Simulation summary

According to DFT-PBEsol, a neutral sulfur self-interstitial in Zr2S3 [P-31c] (40-atom cell, S-rich) has an E_form of 1.4 eV.